- Sr2HoNbO6 (space group I4/m): HSE06 (remark: without spin-orbit coupling) assured m*_DOS,e (HSE06) 2.77 mₑ, minimum direct CB1–CB2 splitting near the CBM (HSE06, up to 5 eV) 0.00 eV